Q: What does LAK give for Pd2NiTi (F222, no. 22) (remark: doubtful: it includes the strain energy of another functional's geometry)?
A: The energy of mixing from TiPd3 and TiNi3 in the I4/mmm structure is 50.28 meV/atom.